{"formula": "In2Mg2O5", "sg": "C2/m", "xc": "DFT-PBE", "remark": "doubtful", "hole effective mass (harmonic mean over directions) [m_0]": 1.595}
{"formula": "Sr3ZrTi2O9", "sg": "Cmmm", "xc": "DFT-r2SCAN", "hole effective mass (harmonic mean over directions) [m_0]": 1.361}
{"formula": "O13Pb4Sb2Zr2", "sg": "Imm2", "case": "at 9 GPa", "xc": "DFT-r2SCAN", "hole effective mass (harmonic mean over directions) [m_0]": 0.886}
{"formula": "F4In2Mn", "sg": "I4/mmm", "xc": "DFT-r2SCAN", "hole effective mass (harmonic mean over directions) [m_0]": 1.202, "largest on-site spin moment [μ_B]": 4.219}
{"formula": "ordered Cd0.25Zn0.75Se", "sg": "P-43m", "case": "+1.6% biaxial strain in the (001) plane, other dimensions held", "xc": "DFT-PBEsol", "hole effective mass (harmonic mean over directions) [m_0]": 0.186, "total energy per atom referenced to zero strain [meV/atom]": 4.326, "average in-plane stress (tensile positive) [GPa]": 1.968}
{"formula": "AsO4P", "sg": "Pnma", "case": "-3% biaxial strain in the (100) plane, other dimensions held", "xc": "rev-vdW-DF2", "remark": "doubtful", "hole effective mass (harmonic mean over directions) [m_0]": 2.829}
{"formula": "Pb3S2Se3TeZn3", "sg": "P31m", "xc": "DFT (LDA)", "hole effective mass (harmonic mean over directions) [m_0]": 0.645}
{"formula": "CaSc2Sn2", "sg": "P4mm", "xc": "DFT-r2SCAN", "hole effective mass (harmonic mean over directions) [m_0]": 0.590}
{"formula": "Nb2O5", "sg": "Pmm2", "case": "+3% biaxial strain in the (001) plane", "xc": "DFT-PBE", "hole effective mass (harmonic mean over directions) [m_0]": 1.923, "total energy per atom referenced to zero strain [meV/atom]": 21.88, "average in-plane stress (tensile positive) [GPa]": 9.246}
{"formula": "PtS8Zr3", "sg": "R-3m", "case": "-1% biaxial strain in the (11-20) plane", "xc": "DFT-r2SCAN", "hole effective mass (harmonic mean over directions) [m_0]": 0.645}
{"formula": "tetragonal Ruddlesden-Popper Hf2O7Sr3", "xc": "DFT-PBEsol", "hole effective mass (harmonic mean over directions) [m_0]": 1.348}
{"formula": "Ga3Mg2O8Sc", "sg": "Cm", "case": "+1.5% biaxial strain in the (001) plane", "xc": "DFT (LDA)", "remark": "doubtful", "hole effective mass (harmonic mean over directions) [m_0]": 1.092}